Computed values

With GGA-PBEsol, we obtain for Cu replacing Mg (Cu<sub>Mg</sub>) in MgZrRuRh in P4mm, No. 99 (1 in 8) a DOS near E<sub>F</sub> (about ±0.4 eV) of 0.539 states/eV per atom.
With HSE, we obtain for a neutral Al vacancy (V<sub>Al</sub>) in TiPdZnAl in F-43m, No. 216 (32-atom cell) a DOS near E<sub>F</sub> (about ±0.4 eV) of 0.290 states/eV per atom.
With LDA, we obtain for CaAgGa<sub>3</sub> in Fmm2, No. 42 a DOS near E<sub>F</sub> (about ±0.4 eV) of 0.346 states/eV per atom.
Calculations on P replacing Se (P<sub>Se</sub>) (site 4 of 7) in NbW<sub>3</sub>Se<sub>7</sub>Te in P3m1, No. 156 (1 in 21) with HSE06+D3(BJ) yield a DOS near E<sub>F</sub> (about ±0.4 eV) of 0.206 states/eV per atom.